Calculated properties

MnP-type palladium monogermanide in Pnma, no. 62 by r²SCAN => density of states within about 0.4 eV of the Fermi level 0.271 states/eV per atom
triclinic Ge2Si3 in P-1, no. 2, Si-site Al (next to 3 Ge and 1 Si), site fraction 1/18 by PBEsol => theoretical widest gap near the Fermi level 0.254 eV, theoretical gap between filled and empty levels 0.000 eV